Simulation summary

[PBEsol] V₃MoO₈ (Immm, no. 71): heat of formation = -2.35 eV atom⁻¹
[PBE] W₂MoSi₆ (C222, no. 21), (001) face, 13.2 Å film: E_vac − EF = 4.24 eV
[r²SCAN] YCuAs₂ (P4/nmm, no. 129), arsenic-site silicon (Si_As) (4-fold site), 1 in 16 (remark: doubtful: it includes the strain energy of another functional's geometry): substitutional energy = 1.33 eV
[PBE+D4] In₂Ga₄P₃Sb₃ (Pmm2, no. 25), neutral indium-on-gallium antisite defect (In_Ga) (next to 4 P), 24-atom cell, from the pure elements (remark: doubtful: it includes the strain energy of another functional's geometry): formation enthalpy = 0.22 eV